Ag diffusion along the Σ5(210)[001] STGB in fcc Ir; RPBE (remark: the same calculation in r2SCAN missed its lab check); Arrhenius activation energy for diffusion along [001], including any point-defect formation term 2.91 eV; Arrhenius activation energy for diffusion along [1-20], including any point-defect formation term 3.25 eV; activation energy in the easiest direction minus the bulk value -0.86 eV; difference between grain-boundary and bulk activation energies plus segregation energy (lowest-barrier direction) -1.89 eV
manganese diffusion in the Rh lattice; PBEsol (remark: the same calculation in r2SCAN missed its lab check); Q (formation + migration) 3.91 eV